Computed values

Al2GaP3 (space group Imm2, #44) (temperature: 300) was studied in r2SCAN, where its lattice thermal conductivity along c at 300 K by the Boltzmann equation in r2SCAN equals 42.00 W/(m K).

Within r2SCAN, an Al4As4CdS(010) slab (space group Imm2, #44) is found to have a surface energy of 0.62 J/m2.

Within r2SCAN+rVV10, pyrite-type zinc diselenide (space group Pa-3, #205) is found to have a lattice thermal conductivity in its best direction at 300 K by the Boltzmann equation in r2SCAN of 1.67 W/(m K).

Within r2SCAN+rVV10, the (21-31) facet of S (elemental sulfur) (space group R-3, #148) is found to have a surface energy of 0.18 J/m2.

Sn3O4 (tritin tetraoxide) (space group P2_1/c, #14) was studied in r2SCAN, where its magnetic moment equals 0.00 μB/atom.

Within the Boltzmann equation for a metal (on r2SCAN's electron-phonon coupling, with PBEsol's spin-orbit correction), zeta-C3Ta4 is found to have a mean free path of electrons at 300 K in r2SCAN, with any correction for spin-orbit coupling of 9.3 nm, a phonon-limited resistivity at 300 K of 24.47 μΩ cm, a resistivity at 300 K of a square wire 8 nm wide in r2SCAN, with any correction for spin-orbit coupling of 40.1 μΩ cm, a Drude lifetime of the electrons at 300 K in r2SCAN, with any correction for spin-orbit coupling of 13.7 fs, a ratio of the highest to the lowest resistivity by direction in r2SCAN, with any correction for spin-orbit coupling of 1.98 and a phonon-limited resistivity at 300 K along the best direction in r2SCAN, with any correction for spin-orbit coupling of 20.43 μΩ cm. Experiment gives TaC0.75 (alloy, γ, Fm-3m) a resistivity of 110.8 μΩ cm.

BaPdSi (space group P2_13, #198) was studied in r2SCAN, where its formation energy equals -0.80 eV/atom.

Bi2PbSe4 (space group R-3m, #166) was studied in rev-vdW-DF2, where its density equals 7.67 g/cm³ and its energy above competing phases equals 0 meV/atom.

Within r2SCAN, N3Sc2Ti2 (space group C2/m, #12) is found to have a resistivity at 300 K of a square wire 8 nm wide in r2SCAN, with any correction for spin-orbit coupling of 54.0 μΩ cm, a Drude lifetime of the electrons at 300 K of 15.6 fs, a phonon-limited resistivity at 77 K by Ziman's formula in r2SCAN, with any correction for spin-orbit coupling of 1.95 μΩ cm, a plasma energy in r2SCAN of 2.65 eV, a rise of the phonon-limited resistivity with temperature at 300 K in r2SCAN, with any correction for spin-orbit coupling of 0.481 % per K and a ratio of the highest to the lowest resistivity by direction in r2SCAN, with any correction for spin-orbit coupling of 1.83.

Within r2SCAN+U, Mn3O10Sr4 (space group Cmce, #64) is found to have a free path beyond which half of the heat is carried at 300 K by the Boltzmann equation in r2SCAN+U of 7.7 nm and a share of the heat-carrying phonons' scattering that is by four-phonon collisions at 300 K by the Boltzmann equation in r2SCAN+U of 14.4 %.

As4Be2GePb (space group I-4, #82) (temperature: 300) was studied in HSE06, where its lattice thermal conductivity along c at 300 K by the Boltzmann equation in HSE06 equals 18.74 W/(m K).

Within r2SCAN, ZrRu6P4 (space group P-6m2) is found to have a volume of 13.7 Å³/atom.

Fe2Ga3Mn4 (space group I4/mmm, #139) was studied in r2SCAN, where its formation energy equals -0.12 eV/atom.

TiP (titanium(III) phosphide) (space group P6_3/mmc, #194) was studied in r2SCAN, where its density equals 4.23 g/cm³, its energy above competing phases equals -178 meV/atom, its cohesive energy equals 5.35 eV/atom and its states at Fermi level equals 0.39 per eV per atom. As measured, TiP (P63/mmc) has a density of 4.08 g/cm³ (hexagonal, 298 K).

O2Sc5 (space group C2/c, #15) was studied in r2SCAN, where its bulk modulus equals 102 GPa.

BiPtSe (space group P2_13, #198) was studied in r2SCAN, where its phonon-limited resistivity at 300 K along the best direction equals 46.35 μΩ cm.

Within a thermal average over PBEsol's bands (fitted to HSE06's), Na3SbO4 (trisodium antimonate) (space group P2/c, #13) is found to have an electrons' conductivity mass on HSE06's bands of 0.413 mₑ.

Within r2SCAN, O6RuSr4 (space group R-3c, #167) (remark: without scattering by spins) is found to have a lattice thermal conductivity along a at 300 K by the Boltzmann equation in r2SCAN of 3.88 W/(m K), a lattice thermal conductivity along b at 300 K by the Boltzmann equation in r2SCAN of 3.88 W/(m K), a lattice thermal conductivity along c at 300 K by the Boltzmann equation in r2SCAN of 5.02 W/(m K), a mean lattice thermal conductivity with one isotope of each element at 300 K by the Boltzmann equation in r2SCAN of 4.27 W/(m K) and a lattice thermal conductivity in its best direction at 300 K by the Boltzmann equation in r2SCAN of 5.02 W/(m K).

Within r2SCAN, MnGe2Se4 (space group R-3m) is found to have a bulk modulus of 33 GPa.

AlCa2Ru2 (space group Immm, #71) was studied in r2SCAN, where its formation energy equals -0.20 eV/atom.

SrV3O7 (space group Pmmn) was studied in HSE06, on the structure from r2SCAN+U, where its electronic permittivity equals 3.50.

Within r2SCAN+rVV10, from the Fermi surface, Li3Se8Sn4 (space group C2/m, #12) is found to have a mean plasma frequency of 3.14 eV.

Within r2SCAN+U, sarcopside-type Ni3(PO4)2 (space group P21/c) is found to have a free path beyond which half of the heat is carried at 300 K by the Boltzmann equation in r2SCAN+U of 48.5 nm and a share of the heat-carrying phonons' scattering that is by four-phonon collisions at 300 K by the Boltzmann equation in r2SCAN+U of 3.5 %.

Within QSGW with the vertex, GeHg3O4 (space group P1, #1) is found to have a band gap by QSGW with the vertex of 3.39 eV and a least direct gap by QSGW with the vertex of 3.98 eV.

Mg5Ru (space group C2/m, #12) was studied in r2SCAN, where its density equals 3.18 g/cm³, its energy above competing phases equals 53 meV/atom and its states at Fermi level equals 0.41 per eV per atom.

Within HSEsol, ZnAs (space group Pbca) is found to have a magnetic moment of 0.00 μB/atom.

Within r2SCAN+U, a FeMoO7V(010) slab (space group P-1, #2) is found to have an ionization potential of 7.66 eV.

Within r2SCAN, ScZrN (space group P-6m2) is found to have a bulk modulus of 124 GPa.

Dy2NiO6Tc (space group P2_1/c, #14) was studied in r2SCAN+U, where its formation energy equals -2.83 eV/atom.

Within r2SCAN+U, O8W3Zn2 (space group P6_3mc, #186) is found to have a bulk modulus of 198 GPa.

Within Boltzmann equation in r2SCAN, Ho3O6Sc (space group R-3, #148) is found to have a ratio of the best direction's lattice thermal conductivity to the worst's at 300 K by the Boltzmann equation in r2SCAN of 1.14, a lattice thermal conductivity in its worst direction at 300 K by the Boltzmann equation in r2SCAN of 11.35 W/(m K), a mean width of the phonons, as a share of their frequency, in r2SCAN at 300 K of 1.5 % and a mean lattice thermal conductivity at 300 K by the Boltzmann equation in r2SCAN of 12.41 W/(m K).

Within r2SCAN, OTi3 (space group P-31c, #163) is found to have a bulk modulus of 166 GPa.